DFT results

DD-PBE0 on HSE06 geometries predicts that the Fe_C defect in diamond (carbon) (q = -1, S = 1/2, approximately C_3v symmetry) has a N↑ − N↓ summed over all C atoms of 0.35 electrons and a N↑ − N↓ summed over all Fe atoms of 0.65 electrons.

r²SCAN on HSE06 geometries gives the Si_C-C_Si complex in 4H-silicon carbide (4H, charge state +1, S = 1/2, hexagonal C and quasi-cubic Si sites, approximately Cs symmetry) a N↑ − N↓ summed over all C atoms of 0.52 electrons and a N↑ − N↓ summed over all Si atoms of 0.48 electrons.